Simulation summary

At the r²SCAN level, Cr3 S5 Tl1 (space group C2/m) shows a formation energy of -0.99 eV per atom.
According to r²SCAN, Li1 P1 Sr1 (space group P6$_{3}$/mmc) has a formation energy of -1.16 eV per atom.
According to r²SCAN, InGeTe (space group R-3m) has a formation energy of -0.28 eV per atom.
According to r²SCAN, Mn3 Pt1 Ti4 (space group Im$\bar{3}$m) has a formation energy of -0.36 eV per atom.